Simulation summary

[r2SCAN+rVV10] Bi3S6Sb in R-3m, rhombohedral: volume = 25.8 Å³/atom
[DFT-r2SCAN] Cu2Ni9Ru(0001) slab in P-3m1, trigonal: work function = 4.86 eV
[r2SCAN+rVV10] Al2GaLi3S10Si10Zn4 in Cm, monoclinic: volume = 19.8 Å³/atom
[DFT-HSE06] Ba2S8W3 in P321, trigonal: computed band gap = 1.24 eV